Compound, Functional, Nearest-neighbour distance from adsorbate Ir to surface Ir [Å], "d_min(C–Ir), adsorbate C to surface Ir [Å]", Length of the longest C-C bond within the adsorbed species [Å], Longest iridium-carbon bond length in the adsorbate [Å], Longest carbon-oxygen bond length in the adsorbate [Å]
Ir(EtCp)(CO)2 adsorbed on Ir(111), rev-vdW-DF2, 2.57, 1.97, 1.52, 2.15, 1.18